[optB88-vdW//rev-vdW-DF2] elementary step CHC* → CH* + C* over Rh(111) in the presence of 4.0 preadsorbed I* per nm², 1.01 nm² cell (remark: not checked against measurements): reaction energy (each species adsorbed separately) = -0.36 eV
[optB86b-vdW on r2SCAN geometries] Ti in P63/mmc, interstitial Si (remark: not checked against measurements): solution energy (against bulk Si) = 0.85 eV
[HSE06 on r2SCAN geometries] amorphous gallium zinc oxide with an atomic Ga:Zn ratio of 1:1, H atom (neighbours Ga at 1.57 Å (which has 3 O); nearest O at 2.78 and 2.79 Å) at an O vacancy holding one H (charge 0; as H on metal; the missing O was bonded to 1 Ga and 3 Zn; nearest metals Ga at 1.9 Å, Zn at 2.4 Å, Zn at 2.6 Å, Ga at 2.8 Å and Zn at 2.9 Å) (remark: a learned potential made the glass; this form is never the stable one in HSE06): net s spin on the atom (in its PAW sphere) = 0.002 electrons
[r2SCAN+rVV10] (benzene)(1,3-cyclohexadiene)ruthenium adsorbed on TiN(111), with a full layer of NH in the places of the next N, coverage 1.08 per nm², intact (remark: not checked against measurements; an idealized termination): adsorption energy (negative if bound) = -0.70 eV